TASK gives near-interfacial V_O defect with one N atom added, a-SiO₂ on a-InGaZnO₄, model #2 (at a depth of 5.7 Å in amorphous SiO₂ from interface 1) (remark: one site in one model; one charge is only metastable; the same calculation in HSE06 missed its lab check) an ε(+1/0) − E_VBM, a-InGaZnO₄ of -0.39 eV.
r2SCAN predicts that N_O-F complex near the a-Al₂O₃/a-InGaZnO₄ interface (at a depth of 0.2 Å in amorphous InGaZnO₄ from interface 1) (remark: one site in one model; one charge is only metastable; the glass itself may hold the carrier; the same calculation in HSE06 missed its lab check) has an ε(-1/-2) − E_VBM, a-InGaZnO₄ of 1.60 eV.